Crystal & Symmetry & Case & Method & Remark & Result \\
\hline
the gas-phase reaction Al(CH3)2Br → Al(CH2)Br + CH4 & - & - & rev-vdW-DF2//PBE0-D3(BJ) & the same calculation in ωB97M-V missed its lab check on main-group barriers & activation enthalpy at 298 K (one step) 301.4 kJ mol⁻¹ \\
ZrN (zirconium mononitride) & Fm-3m & Ru dopant on a N site, Δμi ≤ 0 and vacancy E_f ≥ 0 as the only bounds on the rich limits, no limits from other compounds & optB86b-vdW on r²SCAN geometries & not checked against measurements & heat of solution of bulk ruthenium at the Zr-rich limit 3.68 eV; heat of solution of bulk ruthenium at the N-rich limit 6.49 eV \\
TaN (tantalum mononitride) & P-6m2 & WC prototype, [10-10] tensile loading, all other stresses zero & r2SCAN & - & volume change at 15% tensile strain 10.6 %; volume change at 17.5% tensile strain 12.7 %; volume change at 20% tensile strain 15.2 %; volume change at 22.5% tensile strain 17.6 % \\
aqueous Si(OH)2F-SiH3 & - & before any attack on the bond shown by the dash & ωB97M-V/SMD//B3LYP-D4 & - & Si-Si WBO (bond to leaving group) 0.92; intrinsic atomic orbital partial charge on the central silicon atom 1.60 e; IAO atomic charge on the departing Si atom 0.32 e; highest occupied MO energy -10.541 eV; LUMO energy (may be a diffuse state) 0.741 eV \\
Ca-doped SrHfO3 perovskite (6 Ca replacing Sr per 8 f.u.) & - & P21/m, one SQS, σij = 0 & HSE06 on r²SCAN+rVV10 geometries & not checked against measurements & calculated band-gap energy 6.1 eV \\
Rh (metallic rhodium) & Fm-3m & (111) cleavage through a layer of interstitial H, H areal density 4.0 nm⁻², i.e. 1 per 4 in-plane primitive cells, uncharged cell, interlayer spacing 2.19 Å at the cut & RPBE on rescaled r²SCAN geometries & not checked against measurements; may be of another magnetic state & relaxed cleavage energy (sum over both faces) 3.19 J m-2 \\
reaction NiCp2* → Ni(Cp)* + (Cp)* on Ni/Si-terminated NiSi(111) precovered with 1.9 (Cp) per nm² & - & slab cell with a surface area of 1.54 nm² & rev-vdW-DF2 & DFT didn't follow the whole path & breaking Ni-C bond distance at the TS 2.63 Å; absolute value of the transition-state imaginary frequency, frozen slab 104 cm⁻¹; transition-state net Bader charge of the adsorbate -1.73 e; zero-point energy correction to the forward activation energy -0.09 eV \\
substitutional Ag at the Al site 4.1 Å below the Al/Co-terminated CoAl(110) surface & - & - & BEEF-vdW on rescaled rev-vdW-DF2 geometries & the same calculation in rev-vdW-DF2 missed its lab check on pure metals & substitution energy E_sub (Ag on the Al site, elemental solid reference states) 3.04 eV \\
gaseous TeOCl & - & name: chlorooxotellurium & PBE0-D3(BJ)//ωB97X-D3(BJ) & not checked against measurements & IE_v 9.30 eV; adiabatic IP 9.24 eV; electron affinity (vertical) 1.89 eV \\
HCO* -> CH* + O* on PtSi(011) with Si termination, in the b < a < c setting & - & - & harmonic transition-state theory on r²SCAN+rVV10//rev-vdW-DF2 & the same calculation in rev-vdW-DF2 missed its lab check on barriers & log10(kf/s⁻¹) at 200 °C -0.4; log10(kf/s⁻¹) at 300 °C 2.1; log10(kf/s⁻¹) at 400 °C 3.8 \\
Lu2NiSn6 & Cmmm & after r2SCAN structural relaxation, unit cell with a < c < b & PBEsol + Boltzmann transport with a constant mean free path & the same calculation in r2SCAN missed its lab check; so anisotropic that a polycrystal's value can lie far from the mean & Hall carrier concentration nH at 295 K (from the magnitude of the mean RH) 1.77 ×10²² cm⁻³; Hall mobility per nanometre of carrier mean free path (T = 295 K) 1.95 cm²/(V s) \\
amorphous MoO3 with 4.1 OH/nm² (model of the native oxide on Mo) & - & MoO2Cl2 adsorbed on a full inhibitor layer of (dimethylamino)trimethylsilane (bound by SiMe3(NMe2) + H* → SiC3H9* + C2H7N; 2.7 per nm²), in-plane cell area 1.46 nm² & rev-vdW-DF2//r²SCAN+rVV10 & not checked against measurements; a surface atom is drawn up, over an unknown barrier; one patch of a glass that a learned potential made & molecular adsorption energy (negative if bound) -0.28 eV \\
the gas-phase dissociative electron attachment e⁻ + SiCpMe2 → SiCpMe + CH3⁻ & - & - & r²SCAN-D4//ωB97X-D3(BJ) & not checked against measurements & thermodynamic threshold (T = 0 K) 2.28 eV \\
gaseous Ni(CO)2(CNMe)⁻ & - & doublet, anion of: dicarbonyl(methyl isocyanide)nickel & ωB97X-D3(BJ) & - & shortest center-to-ligand Ni-C distance 1.760 Å; max. central atom-ligand distance d(Ni-C) 1.812 Å; θ_min(C–Ni–C) 120 deg; widest angle at nickel between two Ni–C bonds 121 deg \\
AlN(10-10), with one NH2 on each top Al and one H on each top N & - & reaction N-AlMe(OiPr)* + NH3 → N-Al(NH2)(OiPr)* + CH4 (co-reactant's ligand exchange; following N-H* + AlMe2(OiPr) → N-AlMe(OiPr)* + CH4; the grafted Al is bonded to one N and one NH2 of the surface), 0.93 nm² cell & HSE06-D3(BJ)//r²SCAN+rVV10 & r2SCAN+rVV10 missed its lab check on barriers; a lower path may exist & transition-state energy relative to the adsorbed state 2.24 eV; energy of the transition state above the separated reactants 1.83 eV; ΔE‡_rev (adsorbed products) 2.34 eV \\
gas-phase oxidative addition Ru(cymene) + H2O → RuH(cymene)(OH) & - & cymene: p-cymene & ωB97X-V & - & Ru partial charge in the first reactant (Hirshfeld scheme) 0.19 e \\
indium gallium oxide (amorphous, 3 In per 1 Ga) & - & In atom (neighbours O at 2.08, 2.18, 2.18 and 2.19 Å; H at 1.92 Å; nearest metal In at 3.09 Å; 1.92 Å from the defect) at an O vacancy holding one H (charge +1; as H on metal; the missing O was bonded to 3 In and 1 Ga; nearest metals In at 2.1 Å, In at 2.4 Å, In at 2.5 Å, Ga at 3.2 Å and Ga at 3.4 Å) & r²SCAN ΔSCF & not checked against measurements; a learned potential made the glass; includes a lasting rearrangement of the glass; without the cell's charged background, about 0.2 eV higher per unit of positive charge & In 3d binding energy relative to the average for indium in the defect-free film 0.26 eV \\
gas-phase reaction SnCl(NH2)3 → Sn(NH2)3 + Cl & - & - & a collision-limit estimate on ωB97M-V//PBE0-D3(BJ) & not checked against measurements & maximum possible log10 k∞ at 200 °C, k∞ in s⁻¹ -25.8; maximum possible log10 k∞ at 300 °C, k∞ in s⁻¹ -18.3; maximum possible log10 k∞ at 400 °C, k∞ in s⁻¹ -13.1 \\
LaSn2 & Cmmm & after r2SCAN structural relaxation, unit cell with a < c < b & r²SCAN+SOC & - & ⟨vF⟩ 6.45 ×10⁵ m/s \\
ruthenium (0001) surface with an ordered (2×2) oxygen adlayer in hcp hollows at 1/4 monolayer coverage & - & tetrakis(dimethylamido)hafnium adsorbed, 1.01 nm² supercell, gas pressure 10 Pa & transition-state theory on rev-vdW-DF2//r²SCAN+rVV10 & not checked against measurements; crowded by its periodic images & log10 of the equilibrium site occupancy (fraction of sites) by the intact molecule at 250 °C, neglecting reactions 0.0 \\
the gas-phase oxidative addition Ru(dmbd)(CO)2 + HI → RuH(dmbd)I(CO)2 & - & dmbd: 2,3-dimethylbutadiene & ωB97X-D3(BJ) & a species has a lower, rearranged form; the path may end in a higher isomer of the product & internuclear distance R(I-H) of the ruptured bond in the reaction product 4.24 Å; Mayer bond order (MBO) of the cleaved I–H bond in the product 0.03; new Ru–I bond length in the product 2.73 Å; MBO(Ru–I) for the new bond in the product 0.84; new Ru–H bond length in the product 1.59 Å; MBO(Ru–H) for the new bond in the product 0.79 \\
a-SiO2 (4.1 OH/nm²) & - & reaction C4H10O3P* + H2 → BuPO3H2 + H* at a full inhibitor layer of butylphosphonic acid (bound by BuPO3H2 + OH* → PC4H10O3* + H2O; 3.4 per nm²), 1.45 nm² supercell, gas pressure 10 Pa & transition-state theory on r²SCAN+rVV10 & this method missed its lab check on layers' densities and losses; one patch of a glass that a learned potential made; the slab has a lower form & log10 of the first-order rate constant for desorption of the gaseous product in s⁻¹ at 250 °C 7.6; log10 of the probability of reaction per gas-surface collision at 250 °C -17.0 \\
reaction Nb(N(CH3)2)2* + H* → Nb(N(CH3)2)* + HN(CH3)2* on Si-terminated NbSi2(10-12) & - & - & rev-vdW-DF2 & this method puts whole depositions too far uphill & reaction energy E_rxn, non-interacting separate adsorbates 0.41 eV \\
HCl adsorbed on Cu(100), with half a layer of Cl in fourfold hollows (c(2×2)) & - & non-dissociative adsorption, θ = 0.99 nm⁻² & rev-vdW-DF2 & not checked against measurements & E_ads (negative for stable adsorption) -0.15 eV \\
dissociation of adsorbed HCOOH into adsorbed COOH and H on F-precovered Ir(111) (11.6 F atoms per nm²) & - & slab cell with a surface area of 1.03 nm² & optB88-vdW//rev-vdW-DF2 & the same calculation in rev-vdW-DF2 missed its lab check on clean surfaces' barriers; any barrier to entering the layer is left out & transition-state energy relative to the gas-phase reactant -0.89 eV \\
HfZrO4 (HZO) & Pc & As diffusing interstitially, an ordered alloy, path: the lowest for long-range travel along one line, charge -1 & r2SCAN & not checked against measurements & migration barrier 0.64 eV \\
Σ3 (111)[1-10] symmetric tilt grain boundary in CsCl-type IrAl & - & - & PBEsol & not checked against measurements & W_sep 3.76 J m-2 \\
gaseous SiHI2⁺ & - & singlet, cation of: diiodosilyl radical & ωB97X-D3(BJ) & - & internuclear separation R(Si–H) 1.468 Å; distance from central Si to ligand I 2.303 Å; θ_H-Si-I 119 deg; ∠I–Si–I 123 deg \\
amorphous 2:1:1 indium-gallium-zinc oxide & - & O atom (bonded to 1 In, 2 Ga and 1 Zn; 2.76 Å from the defect) at an O vacancy holding one H (charge -1; as H on metal; the missing O was bonded to 2 In and 1 Ga; nearest metals In at 1.9 Å, Ga at 2.1 Å, In at 2.3 Å, Zn at 2.7 Å and Zn at 3.2 Å) & LAK on r²SCAN geometries & such values missed their lab check; a learned potential made the glass; it may ionize in a larger cell; metals trap two of the electrons, and in HSE06 such forms are almost never as stable as charge +1 & ¹⁷O QCC (C_Q) -2.66 MHz \\
reaction Ru(chd)* → Ru* + chd* on Al-terminated RuAl(100) precovered with 9.3 Al per nm² & - & 1.07 nm² cell, chd: 1,3-cyclohexadiene & harmonic transition-state theory on optB88-vdW//rev-vdW-DF2 & the same calculation in rev-vdW-DF2 missed its lab check on clean surfaces' barriers; only an estimate, as no saddle converged & log10(kf/s⁻¹) at 200 °C -5.4; log10(kf/s⁻¹) at 300 °C -2.0; log10(kf/s⁻¹) at 400 °C 0.3; log10 of the reverse rate coefficient in s⁻¹ per surface site at 300 °C, for unit coverages of the reacting species 4.2 \\
amorphous 1:1:2 indium-gallium-zinc oxide & - & O atom (bonded to 2 In and 1 Ga; 3.72 Å from the defect) at interstitial H (charge -1; as a hydroxyl; nearest metals Zn at 2.3 Å, Zn at 2.4 Å, In at 2.5 Å, Ga at 2.6 Å and Ga at 2.8 Å) & r2SCAN & such values missed their lab check; a learned potential made the glass; it may ionize in a larger cell; metals trap two of the electrons, and in HSE06 such forms are almost never as stable as charge +1 & ¹⁷O QCC (C_Q) 5.22 MHz; electric field gradient asymmetry parameter 0.16 \\
tBuNH2 adsorbed on bare C54-TiSi2(001) & - & non-dissociative adsorption, θ = 0.64 nm⁻² & r²SCAN+rVV10 & not checked against measurements; the thin slab distorts; the surface is metastable, as it has a lower form & E_ads (negative for stable adsorption) -1.50 eV \\